Compound & Symmetry & System & Method & Result \\
\hline
TaSbO5 & Pmma & at 8 GPa & HSE06@PBE & calculated E_g 2.20 eV \\
TiNbS3Te & P3m1 & on the lattice of TiReS3Te & PBE+D3(BJ) & DOS within ~0.2 eV of E_F 0.770 states/eV per atom \\
TlNaNiF4 & I4mm & - & PBEsol & maximum spin magnetic moment on a single atom 1.682 μ_B \\
Li3N-type sodium nitride & - & strained +2.25% in shear between [0001] and [1-100] & PBEsol & elastic strain energy 0.309 meV/atom; shear component of the stress tensor 0.218 GPa \\
LaMnGe2 & I41/amd & - & PBE & a 4.190 angstrom; c-axis lattice parameter 38.30 angstrom \\
Li2CuBi & Fm-3m & - & vdW-DF-cx & atomic volume 16.7 Å³ per atom \\
Hf2SnS3Se3 & - & ultrathin sheet & PBE & electron affinity (EA) 5.50 eV \\
Zn2SeS & P-4m2 & ε_biax = -1% in the (001) plane & Stillinger-Weber (force field) & elastic strain energy 1.374 meV/atom; ⟨σ_∥⟩ (tension positive) -1.031 GPa \\
ZrSe2 & P42/nmc & - & LDA & relative total energy (P21/c phase taken as zero) 183.2 meV/atom \\
Al2Re & P-3m1 & - & PBEsol & minimum optical phonon frequency ω_min at the Γ point (imaginary modes negative) 109.3 1/cm \\
Hf6ReGa2 & P-62m & - & PET-OMat-S (machine-learned potential) & formation energy per atom -0.30 eV atom⁻¹ \\
PtNiGeSi & Pmn21 & - & SevenNet-l3i5 (machine-learned potential) & Voigt–Reuss–Hill shear modulus 38.84 GPa; Hill Young's modulus E_H 107.2 GPa \\
ZnAl2PbO6 & P-6m2 & - & SevenNet-l3i5 (machine-learned potential) & atomic volume 11.9 Å³ per atom \\
InGa3Al2Sb6 & P3m1 & - & PBEsol & a 4.378 angstrom; c-axis lattice parameter 21.46 angstrom; ρ 5.167 g/cc; nearest-neighbor distance averaged over all atoms 2.663 angstrom \\
NiSi2 & Fm-3m & - & PET-MAD-S 1.6 (machine-learned potential) & minimum optical phonon frequency ω_min at the Γ point (imaginary modes negative) 324.8 1/cm \\
CsNaF2 & R-3m & - & LDA & atomic volume 17.4 Å³ per atom \\